Calculated properties

Formula  Symmetry  System  Method  Remark  Result
Mn<sub>2</sub>Co<sub>2</sub>SiGe  P-6m2  -  MACE-MPA-0 (machine-learned potential)  without LO-TO splitting  highest zone-center phonon 356 cm-1
K<sub>2</sub>MoO<sub>3</sub>S  C2/m  neutral Mo<sub>i</sub> defect, 28-atom supercell  r2SCAN+D3(BJ)-ATM  -  calculated widest gap near the Fermi level 1.334 eV; calculated gap between filled and empty levels 0.420 eV
ScVO<sub>4</sub>  C2/c  Bi<sub>V</sub> defect, sublattice concentration 1/4  LDA  doubtful: it includes the strain energy of another functional's geometry  substitution energy 7.2 eV
Hf<sub>3</sub>AlN  Cmcm  -  AM05  doubtful: it includes the strain energy of another functional's geometry  formation energy -1.0 eV/atom
MnHgTe2  R-3m  (11-20) surface, 7.6 Å film  LDA  -  density of states within about 0.2 eV of the Fermi level 0.500 states/eV per atom; spin polarisation near the Fermi level 2.66 %; largest spin moment on one atom 3.924 μB
Fe<sub>6</sub>Ge<sub>2</sub>P  P-62m  (10-10) face, 21.8 Å thin film  r2SCAN  -  magnetic moment 1.5 μB/atom
fluorite-type PtSn<sub>2</sub>  -  Sb<sub>Pt</sub> defect, sublattice concentration 1/8  r2SCAN  doubtful  substitution energy 3.2 eV
Mn4FePtNi4  P4/m  -  PET-OMat-S (machine-learned potential)  -  formation energy -0.1 eV/atom
KAl<sub>2</sub>NbO<sub>6</sub>  C2/c  (001) face, 8.5 Å thin film  HISS+SOC  -  electron affinity 2.7 eV
Ti<sub>2</sub>PdSi<sub>2</sub>  P4/mbm  (100) face, 9.3 Å thin film  optB88-vdW  -  work function 3.9 eV
CsLi<sub>2</sub>BiBr<sub>6</sub>  R-3  -  PBEsol  -  calculated widest gap near the Fermi level 3.293 eV; calculated gap between filled and empty levels 3.293 eV
SrAg<sub>2</sub>GeS<sub>4</sub>  I222  Cu<sub>Ag</sub> defect, sublattice concentration 1/8  HSE06  -  lattice constant a 6.736 Å; lattice constant b 6.930 Å; lattice constant c 7.743 Å; mean distance from the doped site to its 5 nearest neighbours 2.614 Å; change in volume per atom -1.220 %
Mn<sub>3</sub>Pt  Pm-3m  (311) face, 5.4 Å thin film  PBEsol  doubtful  work function 4.3 eV
Cu2HgSiS4  Pmn21  Ru substituting for Cu, 1 in 8  HSEsol  -  calculated widest gap near the Fermi level 1.165 eV; calculated gap between filled and empty levels 1.165 eV; net spin moment of the cell 3 μB; largest spin moment on one atom 1.954 μB
Ti4NbRu5  P4/mmm  -  r2SCAN  -  lattice constant a 3.073 Å; lattice constant c 15.52 Å; density 8.946 g/cm³; mean distance to the nearest neighbour 2.659 Å; shortest distance between two atoms 2.648 Å
NiSn2  Fm-3m  neutral Sn interstitial, 24-atom cell, Sn-rich  optB88-vdW  doubtful  formation energy 3.2 eV